| Compound | System | Method | Remark | Result |
|---|---|---|---|---|
| amorphous HfO2 with 6.7 OH per nm² | reaction [C6H4N3]* + HfCp(NMe2)3 → NMe2* + [C6H4N3]Hf(C5H5)(NMe2)2* (HfCp(NMe2)3 = (cyclopentadienyl)tris(dimethylamido)hafnium) at a full inhibitor layer of benzotriazole (bound by benzotriazole + OH* → C6H4N3* + H2O; 4.2 per nm²), 1.19 nm² cell, gas at 10 Pa | transition-state theory on rev-vdW-DF2//r2SCAN+rVV10 | not checked against measurements; a higher saddle may lie on the way; a product has no bond to the surface, and might desorb; from a constrained structure, not a true saddle; one patch of a glass that a learned potential made; with estimated vibrations | lg(r<sub>net</sub> / s⁻¹) per site, competing pathways excluded, T = 150 °C -33.4; lg(r<sub>net</sub> / s⁻¹) per site, competing pathways excluded, T = 250 °C -28.4; lg(r<sub>net</sub> / s⁻¹) per site, competing pathways excluded, T = 350 °C -25.0 |
| clean TiN(100) | reaction [C6H5O3P]H* + MoCl5 → [C6H5O3P]MoCl4* + HCl at a full inhibitor layer of phenylphosphonic acid (bound by PhPO3H2 → PC6H6O3* + ½ H2; 4.5 per nm²), less one molecule per cell,, 1.78 nm² periodic slab model | optB88-vdW//r2SCAN+rVV10 | not checked against measurements; an unconfirmed saddle; the adsorbed precursor is ionized, so this holds only at about one per cell | transition-state energy relative to the adsorbed state 2.19 eV |
| W(110) surface covered by half a monolayer of oxygen on triply coordinated sites in a (2×1) pattern | reaction MoCl5 → MoCl4* + Cl* at a full inhibitor layer of aniline (bound by aniline → C6H6N* + ½ H2; 3.5 per nm²), less one molecule per cell,, 1.70 nm² periodic slab model | r2SCAN+rVV10 | an unconfirmed saddle | interatomic distance between the reacting molybdenum and chlorine atoms at the transition state 3.21 angstrom; interatomic distance between the reacting chlorine and tungsten atoms at the transition state 2.54 angstrom; interatomic distance between the reacting molybdenum and oxygen atoms at the transition state 2.60 angstrom |
| amorphous SiO<sub>2</sub> film surface with an areal OH density of 4.1/nm² | reaction O-H* + Mo(MeCp)(CO)2(NO) → O-Mo(CO)2(NO)* + MeCpH (Mo(MeCp)(CO)2(NO) = dicarbonyl(methylcyclopentadienyl)(nitrosyl)molybdenum) at a full inhibitor layer of bis(dimethylamino)dimethylsilane (bound by SiMe2(NMe2)2 + H* → SiC4H12N* + C2H7N; 2.1 per nm²), 1.45 nm² surface unit cell, gas-phase pressure of 10 Pa | transition-state theory on HSE06-D3(BJ)//r2SCAN+rVV10 | not checked against measurements; from a constrained structure, not a true saddle; one patch of a glass that a learned potential made; the slab has a lower form; with estimated vibrations | Arrhenius activation energy of the reaction from the adsorbed state at 250 °C 1.98 eV; log10(k/s⁻¹) from the adsorbed state at 250 °C -6.2; log10 k<sub>r</sub> (reverse reaction, k<sub>r</sub> in s⁻¹) at 250 °C 3.2; log10 of the probability of reaction per gas-surface collision at 250 °C -17.3 |
| bare Ru(0001) surface | reaction Hf(MeCp)2Me2 → HfC7H10* + C6H7* + CH3* (in which further bonds part too; Hf(MeCp)2Me2 = dimethylbis(methylcyclopentadienyl)hafnium), 1.57 nm² periodic slab model | rev-vdW-DF2//r2SCAN+rVV10 | r2SCAN+rVV10 missed its lab check on barriers; a higher saddle may lie on the way; a lower path may exist; other bonds change too; the adsorbed molecule has a nearly broken bond; the saddle may be that of another motion | transition-state energy relative to the adsorbed state 0.07 eV |